We ran r2SCAN on La2LiCuSi2 [P-6m2] and found that its crystal density is 5.023 g cm⁻³, its mean nearest-neighbour (NN) spacing is 2.756 angstrom, its a is 4.374 angstrom, its lattice parameter c is 8.070 angstrom and its average distance from the Li site to its 3 nearest neighbors is 2.525 angstrom.
When tetragonal ZnAgSb [P4/nmm] is calculated with PBEsol, the C33 is 122.3 GPa, the C44 is 5.92 GPa, the Poisson's ratio (Hill) is 0.443, the speed of sound (longitudinal, polycrystalline) is 3.253 km/s, the v$_t$ (polycrystal) is 1.042 km/s and the Θ$_D$ (elastic) is 130.7 K.
When monoclinic Ba$_2$SrAl$_2$As$_4$ [C2/m] is calculated with HSE06, the theoretical E$_{gap}$ is 0.81 eV.
When Mg2AgAu4 [I4/mmm] is calculated with r2SCAN, the D(E) averaged from about 0.2 eV below to about 0.2 eV above E$_F$ is 0.320 states/eV per atom.
When orthorhombic GeGa$_2$O$_4$ [Ama2] is calculated with HSE06, the theoretical direct gap E$_g$,dir is 4.733 eV.
When tetragonal KBSiS$_4$ [I-4] is calculated with HLE16, the m$_e$* is 1.21 m0.
We ran HSE06 on trigonal Ge$_5$SnS$_5$Te [P3m1] (biaxial ε$_∥$ = -1.2%, (0001) plane) (remark: doubtful: the k-points may have missed a band edge, or a crossing of bands) and found that its theoretical direct gap E$_g$,dir is 1.206 eV.
When trigonal BaSrIn$_4$O$_8$ [P-31m] is calculated with PBEsol (remark: doubtful), the harmonic average of the effective mass of holes over crystal directions is 3.033 m0.
We ran r2SCAN+D3(BJ) on trigonal Ta$_2$Sn$_2$S$_7$Se [P3m1] and found that its heat of formation is -0.85 eV atom⁻¹.
When rhombohedral NbTi$_2$C$_2$ [R-3m] is calculated with r2SCAN+SOC, the heat of formation is -0.83 eV atom⁻¹.
When monoclinic Ag$_3$Tl$_2$BiO$_6$ [C2/m] is calculated with vdW-DF-cx, the average volume per atom is 17.3 Å^3/atom.
We ran PBEsol on Mo5Nb3 [P4/mmm] and found that its D(E) averaged from about 0.2 eV below to about 0.2 eV above E$_F$ is 0.487 states/eV per atom, its G$_{VRH}$ is 102.8 GPa, its VRH Young's modulus is 270.4 GPa, its C11 is 439.5 GPa, its C12 is 143.0 GPa and its C13 is 152.9 GPa.
We ran HSE06 on Ti2Ir2Rh3Pt [Fmmm] and found that its theoretical E$_{gap}$ is 0.00 eV.
We ran PBEsol+D3(BJ) on RbZnLuBr6 [P312] and found that its harmonic average of the effective mass of holes over crystal directions is 1.453 m0.
When tetragonal Al$_2$CS [I-42d] is calculated with rMS-RPBEl, the average volume per atom is 15.5 Å^3/atom.
When monoclinic In$_2$AlGaSe$_4$ [C2] is calculated with r2SCAN, the average volume per atom is 29.1 Å^3/atom.